Crystal & Symmetry & Case & Method & Remark & Result \\
\hline
gaseous Rh(CO)(PH3) & - & name: carbonyl(phosphine)rhodium & r2SCAN-D4//ωB97X-D3(BJ) & not checked against measurements; a ground state's spin is unsure & AIE 6.97 eV \\
H at the Rh(111)/N-terminated wurtzite AlN(000-1) coincidence interface & - & areal solute density 1/0.75 nm⁻², commensurate 4:3 surface cells, θ = 30°, ε(AlN) = -0.1%, -0.1% & r2SCAN meta-GGA & this method missed its lab check; an idealized interface, with no sites tried inside the AlN; includes a transfer of charge that parted faces wouldn't have & Rice-Wang change in work of separation per solute atom, solute on the AlN fracture surface (negative if embrittling) -2.67 eV; change in work of separation per unit area, solute on the AlN fracture surface -0.57 J/m² \\
aqueous cleavage of the Si-O bond of Si(OH)2-O in the ring Si(OH)2O(SiH2O)2 (a cluster model of strained SiO2) by water & - & 3 additional explicit water molecules, pure water, associative mechanism & LC-ωPBE-D3(BJ)/SMD//B3LYP-D4 & this method missed its lab check; the change with temperature is unreliable & log10 of the Eyring rate constant per bond (s⁻¹) in pure water at 80 °C -0.7; log10 of the Eyring rate constant per bond (s⁻¹) in pure water at 160 °C 0.1 \\
3C-SiC & F-43m & Nb on Si's site, charge +1, no free-carrier scattering, 1e20 defects/cm³ & HSE06 (partly with r2SCAN force constants) + T-matrix and Boltzmann transport & the same calculation in r2SCAN missed its lab check on dopants that give free carriers; the defect's scattering is probably a little low; may not be converged in the phonon mesh; from a small supercell, whose images affect the defect strongly & LTC at 300 K with a 20 nm boundary MFP 30.5 W/m·K; LTC at 300 K with a 100 nm boundary MFP 65.5 W/m·K; LTC at 300 K with a 1000 nm boundary MFP 105 W/m·K \\
low-density amorphous InGaZnO4 (5.24 g/cm³) & - & Ga atom (bonded to 4 O at 1.80 to 1.91 Å), defect-free quenched configuration #4 & r2SCAN meta-GGA & such values missed their lab check; a learned potential made the glass & NQCC C_Q for Ga-71 18.2 MHz; EFG asymmetry parameter η 0.36 \\
fragmentation of gaseous AlF(OH) into AlF and OH⁻ upon electron capture & - & - & B2GP-PLYP-D3(BJ)//ωB97X-D3(BJ) & not checked against measurements & 0 K thermochemical limit for the reaction 1.59 eV \\
polar orthorhombic (Pca21) HfO2 with Gd on 6.25% of the cation sites and compensating vacancies on 1.56% of the O sites & - & (001) layer strained biaxially by -2%, random alloy modelled by a single Hf30Gd2O63 SQS, no domain walls, long axis as 1 and polarization direction as 3, fluorite taken as the nonpolar reference & r2SCAN+rVV10 & not checked against measurements & d33,f (clamped film, out-of-plane) -2.31 pm/V \\
borophosphosilicate glass with three B and two P to 14 Si (modelled as Si28B6P4O75) & - & reaction P-O + HF → P-F + H-O of one molecule with one P-O bond, at one 1.57 Å bond picked for a low transition state and for a low product, with the attacked P bonded to 4 O, and the leaving O to 1 P and 1 Si at an angle of 151° to the bond, at the transition state & r2SCAN+rVV10 & the glass is a bond-switching model; other bonds change too; the highest of 2 saddles; the H passes by way of another atom; a higher saddle may lie on the way & net atomic charge on the attacked P (Bader) 3.78 e; QTAIM charge of the leaving O atom -1.51 e; partial charge (Bader) on the molecule's F -0.81 e; Bader effective charge of the H atom that undergoes transfer 0.69 e \\
CH2* → CH* + H* on the Mo/N-terminated β-Mo2N(001) surface & - & - & rev-vdW-DF2 & - & length of the breaking C-H bond in the transition state 1.48 angstrom; magnitude of the TS imaginary frequency with the slab atoms held fixed 785 1/cm; net Bader charge of the adsorbate at the transition state -0.95 e; ZPE correction to the forward barrier -0.06 eV \\
Co at the Σ13 (320) symmetric tilt grain boundary about [001] in fcc Cu & - & one segregated atom for every 0.69 nm² of boundary & r2SCAN meta-GGA & this method missed its lab check & segregation energy at the preferred site with respect to the substitutional position in bulk Cu (negative = exothermic) -0.01 eV \\
gaseous CHCl2I⁻ & - & doublet, in loosely held pieces, anion of: dichloroiodomethane & ωB97X-D3(BJ) & - & Hirshfeld charge on C -0.09 e; Hirshfeld charge on H 0.04 e; Hirshfeld charge q(Cl) per atom -0.05 e; Hirshfeld charge on I -0.85 e; Hirshfeld spin density on C 0.66; Hirshfeld spin density on H 0.04 \\
amorphous In-Ga-Zn oxide (In:Ga:Zn = 2:1:1) & - & O atom (bonded to 2 In and 1 Ga at 1.86 to 2.15 Å), defect-free, quenched sample 4 & r2SCAN with semicore states & such values missed their lab check; a learned potential made the glass & ¹⁷O NMR quadrupolar coupling parameter C_Q 5.15 MHz \\
slab model of the orthorhombic Pca21 ZrO2 (001) surface (free-standing, 12 cation layers) & - & 1 O²⁻ relocated to the positive face from the negative face for every 53 Å², 1 by 2 surface cell, polar direction parallel to c & r2SCAN+rVV10 & not checked against measurements; the k-mesh can miss a band edge & ionization potential E_vac − E_VBM at the positively polarized surface 7.27 eV; ionization energy of the negative polar surface 7.49 eV; EA (positive polar face) 3.55 eV; electron affinity of the negative polar surface 3.78 eV; calculated energy band gap (counting any surface states) 3.72 eV \\
gas-phase silylation reaction SiH2Cl2 + Si2Cl6 → SiHCl2SiCl3 + SiHCl3 & - & - & ωB97M-V//ωB97X-D3(BJ) & not checked against measurements & molar reaction enthalpy ΔrH at T = 298 K 1.1 kJ/mol; Gibbs free energy of reaction at 100 °C and 1 bar -4.6 kJ/mol; Gibbs free energy of reaction at 200 °C and 1 bar -6.2 kJ/mol; Gibbs free energy of reaction at 300 °C and 1 bar -7.9 kJ/mol; Gibbs free energy of reaction at 400 °C and 1 bar -9.6 kJ/mol \\
elementary step Al(CH3)I* → AlI* + CH3* on Al3Sc(111) with mixed Al/Sc termination & - & - & optB88-vdW//rev-vdW-DF2 & this method puts whole depositions too far uphill & ΔEr (each adsorbed species calculated separately) 0.42 eV \\
α-cristobalite SiO2 (101) with silanol number αOH = 4.9 nm⁻² (single silanols) & - & surface O atom (bonded to H and Si, and to Ru of the adsorbate; 0.3 Å below the adsorbate-free surface's top heavy atom) beside the adsorbed product of the step O-Ru(C5H5)* + H2 → O-RuH* + CpH (earlier: RuCp2 binds at O-H and loses Cp as CpH), coverage 0.61 × 10¹⁴ cm⁻² & r2SCAN+rVV10 & the product may have lower forms & d(O–H) 0.97 angstrom; d(O–Si) 1.67 angstrom; O–Ru(ads) bond length 2.19 angstrom \\
layered hexagonal (held flat) Al0.67Sc0.33N with In on 4.17% of the cation sites & - & stress-free, one quasi-random Al30Sc16In2N48 cell & DFT (PBEsol) & not checked against measurements & a-axis length 3.451 angstrom; c-axis lattice parameter 4.304 angstrom \\
zinc-blende ZnSe & F-43m & interstitial B & r2SCAN meta-GGA & - & Q_Bader(B), q = +3 0.88 e; Q_Bader(B), q = +1 0.50 e; Q_Bader(B), q = 0 0.24 e; Q_Bader(B), q = -1 0.09 e \\
gas-phase reaction Hhfac → CF3CCC(CF3)O + H2O & - & Hhfac: hexafluoroacetylacetone (enol), hfac: hexafluoroacetylacetonate & rev-vdW-DF2//PBE0-D3(BJ) & the same calculation in ωB97M-V missed its lab check on main-group barriers & ΔH‡_298 (single step) 338.2 kJ/mol \\
V_In defect in the interface region of a-HfO2 on a-In3GaZn2O8 & - & distance from interface 1 into the amorphous In3GaZn2O8: 3.2 Å & HSE06 hybrid DFT & one site in one model; a metastable level; the glass itself may hold the carrier; this method missed its lab check & (-1/-2) charge transition level above the VBM of amorphous In3GaZn2O8 2.11 eV; (-2/-3) charge transition level above the VBM of amorphous In3GaZn2O8 1.37 eV \\
the gas-phase dissociative ionization e⁻ + LaI2(OH) → LaI(OH)⁺ + I + 2 e⁻ & - & - & ωB97M-V//ωB97X-D3(BJ) & not checked against measurements & 0 K thermochemical limit for the reaction 9.35 eV \\
cuprite (Cu2O) & - & H-H pair (H(i)–H(i)), charge 0, C1 symmetry, local vibrational mode: the 2nd highest of 6 found about its light atoms, mainly a stretch of Cu-H & r2SCAN meta-GGA & the structure may be metastable in r2SCAN; the defect has a further local mode, which wasn't calculated & kinetic energy distribution (KED) fraction of the mode for the defect H nearest Cu 0.98; angle of the vibration direction to a ⟨111⟩ axis for the defect's hydrogen atom nearest to copper 20 deg \\
fivefold-coordinated site on ScF3(100) & - & ligand transfer F* + SiCl2(CH3)2 → Cl* + SiFCl(CH3)2, which hands Cl to a top Sc atom (originally bonded to 5 F), surface unit cell of 1.62 nm² & r2SCAN+rVV10 & - & Bader charge of the reacting Sc atom at the transition state 2.25 e; Bader charge of the reacting F atom at the transition state -0.80 e; Bader charge of the reacting Si atom at the transition state 2.89 e; Bader charge of the reacting Cl atom at the transition state -0.70 e \\
electron-induced dipolar dissociation (DD) of an isolated NbH molecule into Nb⁺ and H⁻ & - & - & PBE0-D3(BJ)//ωB97X-D3(BJ) & not checked against measurements; an atom's spin-orbit lowering may be too small & 0 K thermochemical limit for the reaction 8.84 eV \\